Ca$_3$Zn (P$\bar{6}$m2) by HSE -> lowest optical-branch frequency at the BZ center (negative for an imaginary mode) 58.38 cm-1
Rb$_3$WO$_3$F$_3$ (R3), in the K$_3$WO$_3$F$_3$ lattice by r2SCAN+D3(BJ) -> static relative permittivity 6.0
cesium hexachloroantimonate (CsSbCl$_6$) (R$\bar{3}$) by PET-OMat-S (machine-learned potential) -> lowest optical-branch frequency at the BZ center (negative for an imaginary mode) 21.14 cm-1
Zr$_2$SeS (Imma) by GGA-PBEsol -> volume per atom 18.5 Å³/atom
NbS (P-6m2) by r²SCAN -> density of states within about 0.2 eV of the Fermi energy 0.606 states/eV per atom, mean magnitude of the group velocity on the Fermi surface 5.712 10⁵ m/s
Ca$_2$STe (P4/mmm) by r²SCAN -> lowest optical-branch frequency at the BZ center (negative for an imaginary mode) 68.74 cm-1
1T-vanadium diselenide (P$\bar{3}$m1), (0001) biaxial strain, ε$_∥$ = +1.6%, ε$_⊥$ = 0 by MN15-L -> magnetic moment 0.34 Bohr magnetons per atom
L21 MnPd$_2$In, +0.75% isotropic strain within the (001) plane by HSE -> volume per atom 16.6 Å³/atom
Rb$_3$InI$_4$ (Cmmm) by PET-OMat-S (machine-learned potential) -> G$_H$ 4.86 GPa, Young's modulus (Voigt–Reuss–Hill average) 12.63 GPa, Voigt-Reuss-Hill Poisson ratio ν$_{VRH}$ 0.300, longitudinal sound speed in the polycrystalline material 2.165 km s⁻¹, aggregate shear-wave velocity V$_S$ 1.157 km s⁻¹, Debye temperature derived from elastic moduli 104.3 K
WNb3Se4Te4 (P3m1) by HSE -> density of states within about 0.4 eV of the Fermi energy 0.527 states/eV per atom
Ca$_4$AsBiO (I4mm) by PET-OMat-S+D3(BJ) (machine-learned potential) -> elastic constant C$_{44}$ 34.12 GPa, Voigt-Reuss-Hill Poisson ratio ν$_{VRH}$ 0.198, longitudinal sound speed in the polycrystalline material 4.762 km s⁻¹, aggregate shear-wave velocity V$_S$ 2.923 km s⁻¹, Debye temperature derived from elastic moduli 331.9 K
Pb$_4$SSe$_2$Te (P4/mmm), +1% isotropic strain within the (001) plane by r²SCAN (remark: without LO-TO splitting) -> top zone-centre optical mode 182 cm-1